DFT results

crystal, symmetry, theory, result
AlFrS2, C2/c, r2SCAN+rVV10, mean atoms-in-molecules (AIM) basin volume for Fr 43.2 Å3; mean atoms-in-molecules (AIM) basin volume for Al 5.0 Å3; mean atoms-in-molecules (AIM) basin volume for S 38.1 Å3
Ac3O8PuRb4, R-3m, r2SCAN+U, mean atoms-in-molecules (AIM) basin volume for Rb 26.0 Å3; mean atoms-in-molecules (AIM) basin volume for Ac 22.7 Å3; mean atoms-in-molecules (AIM) basin volume for Pu 19.8 Å3; mean atoms-in-molecules (AIM) basin volume for O 17.4 Å3